GGA-PBEsol run on MoSi7C8 (I-4m2, tetragonal), Ge atom occupying a Si lattice site (site 1 of 2), 1-in-14 replacement finished: density of states within about 0.4 eV of the Fermi level = 0.260 states/eV per atom, net spin moment of the cell = 0.000 μB, largest spin moment on one atom = 0.000 μB
GGA-PBEsol run on Pt6NiZn2 (Fmmm), (001) surface, 11.7 Å film finished: surface energy = 2.06 J/m2
optPBE-vdW run on Zr6ZnSb2 (P31m), neutral H interstitial, 27-atom cell finished: density of states within about 0.4 eV of the Fermi level = 0.680 states/eV per atom
vdW-DF2 run on CuIrS2 (P2/m, monoclinic) (remark: doubtful: it includes the strain energy of another functional's geometry) finished: energy of formation = -0.26 eV/atom
PET-MAD-S 1.6 (machine-learned potential) run on Cd2HgSSe2 (Cmc21) finished: bulk modulus = 51 GPa
GGA-PBEsol run on MgZn2S2Te (Imm2, orthorhombic) finished: volume = 23.1 Å³/atom
GGA-PBEsol run on Sr2PdAg (P4/mmm), Mg substituting for Sr, 1 in 16 finished: density of states within about 0.4 eV of the Fermi level = 0.458 states/eV per atom
r²SCAN run on Ga3Al2N3P2 (R3m, rhombohedral), (11-20) surface, 5.1 Å thick film finished: electron affinity = 4.13 eV
DFT-LDA run on GaB3N2P2 (Cm, monoclinic), neutral vacancy on the P sublattice (next to 2 B), 32-atom cell, chemical potentials of the pure elements (remark: doubtful: it includes the strain energy of another functional's geometry) finished: defect formation energy = 1.93 eV
GFN1-xTB (tight binding) run on Al2Ga2PAs2Sb (P1) finished: bulk modulus = 64 GPa
HSE run on MgCuP (F-43m, cubic), (110) surface, 6.1 Å thick film finished: calculated smallest direct gap = 0.865 eV
MS-PBEl run on Zr2AlSi2, (100) film, thickness ≈ 8 Å, indices referred to the ordered cell, In substituted for the outermost Al finished: density of states within about 0.2 eV of the Fermi level = 0.566 states/eV per atom
SevenNet-l3i5 (machine-learned potential) run on Ti8PdSi2Sb4 (C2, monoclinic), neutral Pd-on-Si antisite, 30-atom cell, chemical potentials of the pure elements finished: defect formation energy = 0.99 eV
r2SCAN+rVV10 run on LiSrAs (Pnma, orthorhombic), (010) surface, 11.2 Å thick film finished: electron affinity = 1.82 eV
r²SCAN run on PbTiO3 (C2/m, monoclinic), (010) surface, 5.7 Å thick film finished: mean distance to the nearest neighbour = 1.925 Å, distance between the film's outermost nuclei = 4.251 Å, shortest distance between two atoms = 1.779 Å
OFR2 run on Ca3RuFe2O9 (P-3m1) (remark: doubtful: it includes the strain energy of another functional's geometry) finished: energy of formation = -2.01 eV/atom
r2SCAN+D3(BJ) run on Ag2CuSnSe4 (I-4, tetragonal), (100) surface, 5.9 Å thick film (remark: doubtful: it includes the strain energy of another functional's geometry) finished: surface energy = 0.62 J/m2
r²SCAN run on LaCoC (P4_2/mmc, tetragonal) finished: lattice constant a = 3.646 Å, lattice constant c = 7.746 Å
r²SCAN run on CaPd2GaGe (P4/nmm) finished: energy of formation = -0.75 eV/atom
v2-sregTM run on IrIn2 (Fm-3m, cubic), (110) surface, 8.9 Å thick film finished: work function = 4.35 eV
GGA-PBEsol run on Ca2CrTaO6 (C2/m, monoclinic), Ni atom occupying a Cr lattice site, 1-in-4 replacement (remark: not the ground state) finished: substitution energy = 3.22 eV
r²SCAN run on Ba2Pt5Ga4 (Fmmm, orthorhombic), neutral vacancy on the Ba sublattice, 33 atoms per supercell finished: mean outward shift of the defect site's first shell of neighbours = -0.047 Å, largest shift of a host atom = 0.409 Å
r2SCAN+rVV10 run on V2Mo3Cr4 (P-3m1, trigonal) finished: volume = 13.1 Å³/atom
HSE run on TlIn4I5 (C2/m, monoclinic), neutral vacancy on the In sublattice (site 2 of 2), 30-atom cell, chemical potentials of the pure elements (remark: doubtful: it includes the strain energy of another functional's geometry) finished: defect formation energy = 0.60 eV
TASK run on Zn3HgSSe3 (Pm, monoclinic) finished: calculated band gap = 1.88 eV
SOGGA run on MnAu5In (P4/mmm), neutral Mn vacancy, 28-atom cell finished: density of states within about 0.4 eV of the Fermi level = 0.430 states/eV per atom, spin polarisation near the Fermi level = -18.28 %, net spin moment of the cell = 13.67 μB, largest spin moment on one atom = 4.114 μB
GGA-PBEsol run on MgHg6Te7 (Cm, monoclinic), As atom occupying a Te lattice site (site 7 of 7), 1-in-21 replacement finished: substitution energy = 0.89 eV
GGA-PBEsol run on Sc4BiSe2 (P2_1/m, monoclinic), neutral vacancy on the Sc sublattice (8-fold site), 28 atoms per supercell finished: density of states within about 0.4 eV of the Fermi level = 0.707 states/eV per atom
HISS run on VW2Si6 (C222), (001) surface, 6.4 Å film finished: work function = 4.35 eV
HSE run on Hf3Zr3IrSb2 (P31m, trigonal), neutral vacancy on the Hf sublattice, 27 atoms per supercell finished: density of states within about 0.4 eV of the Fermi level = 0.556 states/eV per atom
GGA-PBEsol run on Fe6CoPt2Ni (P4mm, tetragonal) finished: elastic constant C13 = 191.3 GPa, elastic constant C33 = 264.5 GPa, elastic constant C44 = 128.6 GPa, largest spin moment on one atom = 2.951 μB, Poisson's ratio (Hill average) = 0.321, longitudinal speed of sound in a polycrystal = 5.307 km/s
r²SCAN run on Nb3B4 (C2/m), Ta substituting for Nb (7-fold site), 1 in 15 finished: lattice constant a = 4.559 Å, lattice constant b = 14.09 Å, lattice constant c = 3.144 Å, mean distance from the doped site to its 7 nearest neighbours = 2.409 Å, change in volume per atom = -0.097 %